| Formula | Case | Method | Remark | Energy relative to the polar orthorhombic Pca2_1 film [meV per formula unit] |
|---|---|---|---|---|
| Hf₀.₅Zr₀.₅O₂ in the antipolar Pbca structure, dual-substituted on the cation sublattice with 6.25% Y and 6.25% Ta | epitaxially strained to the (001) plane of the polar phase at -2% biaxial strain, in its own lowest-energy orientation, single Hf₁₄Zr₁₄Y₂Ta₂O₆₄ SQS | r2SCAN+rVV10 | not checked against measurements | -46.4 |